DFT results

Compound; Symmetry; System; Functional; Remark; one third of the trace of the isotropic elastic dipole tensor, Tr(P)/3 (positive if the defect expands the lattice) [eV]
W; Im-3m; substitutional zirconium dopant (ZrW); RPBE; the same calculation in PBEsol missed its lab check; 7.9
fcc Ni; -; substitutional platinum dopant (PtNi); RPBE; this method missed its lab check; 6.4